* substitutional Te on the S site in freestanding 1T-HfS2 monolayer: r2SCAN+rVV10 most stable charge with Fermi level in mid gap 0.00 e
* Se on S's site in free-standing monolayer 2H-MoS2: DFT-HSE06 most stable charge with Fermi level in mid gap 0.00 e, only stable charge 0.00 e
* Ni_Pd in a penta-PdSe2 single layer without substrate: dielectric-dependent range-separated hybrid r2SCAN most stable charge with Fermi level in mid gap 0.00 e, highest stable charge 0.00 e, lowest stable charge -1 e
* Cl_S/V_S complex (vacancy on the opposite side of the layer) in free-standing monolayer 2H-WS2: r2SCAN+rVV10 most stable charge with Fermi level in mid gap 0.00 e